First-principles data

r²SCAN ΔSCF on r²SCAN+rVV10 geometries predicts that a B atom (in BCl2; bonded to 2 Cl, and to C of the surface) of reacted BCl3 (split into BCl2 (on C) and Cl (on C)) on diamond(100)-2×1, clean, symmetric-dimer model (adsorbate coverage of 0.99 per nm²) (remark: its lab check passed, but had no case like this; other products may be lower; less sure, as electrons probably drifted into a level that the hole pulls down) has an E_B(B 1s) (adsorbate-free surface E_vac = 0, calibrated to one experimental line) of 197.36 eV.

r²SCAN ΔSCF on r²SCAN+rVV10 geometries gives a B atom (in BCl2; bonded to 2 Cl, and to 2 O of the surface) of the adsorbed product of the step O-H* + BCl3 → O-BCl2* + HCl on hydroxylated wurtzite-phase ZnO(10-10) carrying 3.0 terminal and 3.0 bridging OH with 3.0 co-adsorbed H2O per nm² (adsorbate coverage of 0.75 per nm²) (remark: its lab check passed, but had no case like this; the product may have lower forms) an E_B(B 1s) (adsorbate-free surface E_vac = 0, calibrated to one experimental line) of 197.64 eV.

r²SCAN ΔSCF on r²SCAN+rVV10 geometries predicts that a B atom (in B2H5; bonded to 3 H and B, and to 3 Co of the surface) of the adsorbed product of the step B2H6 → H* + B2H5* (B2H6 dissociates at its B-H bond) on pristine cobalt (0001) substrate (adsorbate coverage of 1.19 per nm²) (remark: its lab check passed, but had no case like this; the product may have lower forms) has a B 1s BE (vs. E_F, one-point calibration to experiment) of 189.49 eV.

r²SCAN ΔSCF on HSE06 geometries predicts that an added B atom (bonded to 3 C at 1.64 to 1.66 Å; 1.2 Å into the 4H-SiC from the interface at the Si face (0001) of 4H-SiC) at a Si dangling bond (backed by three C) with B in place of the Si (charge 0; 1.2 Å into the 4H-SiC from the interface at the Si face (0001) of 4H-SiC) in a stack of SiO2 on polar 4H-SiC surfaces (remark: atoms' shifts narrowly missed their lab check; one small model of the interface) has a B 1s BE (vs. 4H-SiC VBM, calibrated to one measured line) of 189.16 eV.